tetragonal CdSiAsP in P-4, No. 81, superlattice with 2/2 periodicity by vdW-DF-C09 -> me* 0.37 m_0
AuCu2S2 in I4/mmm by DFT (PBEsol) -> mass density 7.898 g/cc, average nearest-neighbor distance 2.332 angstrom, lattice constant a 3.301 angstrom, c-axis length 14.98 angstrom, Cu–neighbour distance averaged over the 4 closest atoms 2.335 angstrom
trigonal NiPtO4 in P-3m1, No. 164, superlattice with 4/4 periodicity by r2SCAN+rVV10 -> harmonic average of the effective mass of holes over crystal directions 2.548 m_0
tetragonal LiHg2InSe2S2 in P-4, No. 81, superlattice with 2/2 periodicity by MACE-MPA-0 (machine-learned potential) -> volume per atom 26.9 Å3/atom
trigonal CrMoAs4 in P-3m1, No. 164, superlattice with 2/2 periodicity by DFT-LDA -> volume per atom 17.3 Å3/atom
tetragonal La2Lu2SiGeO in I4mm, No. 107, superlattice with 1/1 periodicity by SevenNet-l3i5 (machine-learned potential) -> volume per atom 23.2 Å3/atom
orthorhombic CuAsSe in Pnma, No. 62 by LAK -> N(E) within ~0.4 eV of EF 0.111 states/eV per atom
tetragonal HfTiFe4Al2 in P4/mmm, No. 123, superlattice with 1/1 periodicity by DFT (PBEsol) -> volume per atom 12.5 Å3/atom
trigonal LuScH2Br4 in P-3m1, No. 164, superlattice with 2/2 periodicity by r2SCAN+D3(BJ) -> volume per atom 20.1 Å3/atom
monoclinic SnBiTe3 in P21/m, No. 11 by DFT-LDA -> N(E) within ~0.4 eV of EF 0.483 states/eV per atom
orthorhombic RhPt2AlGa in Cmmm, No. 65, superlattice with 1/1 periodicity by DFT (PBEsol) (remark: doubtful: the k-mesh, or the interpolation on it, may be too coarse) -> N(E) within ~0.4 eV of EF 0.293 states/eV per atom
HfTiRhAu3 in P4mm, 1 + 1 superlattice by r2SCAN meta-GGA -> calculated band-gap energy 0.00 eV
hexagonal ordered Ti0.75Hf0.25 in P63/mmc, No. 194 by SCAN -> N(E) within ~0.4 eV of EF 1.139 states/eV per atom
Ba2CaMgPb2 in Pmc21, 1 + 1 superlattice by PBEsol+D3 (remark: doubtful: the gap is so narrow that the bands may be crossed or inverted) -> calculated band-gap energy 0.12 eV
monoclinic Zr2Cu2SiGeP2 in P21/m, No. 11, superlattice with 2/2 periodicity by r2SCAN meta-GGA -> Si–neighbour distance averaged over the 8 closest atoms 2.676 angstrom, Ge–neighbour distance averaged over the 8 closest atoms 2.714 angstrom
Sn4S4Se3Te in P3m1 by r2SCAN+D3(BJ) -> E_f -0.44 eV atom⁻¹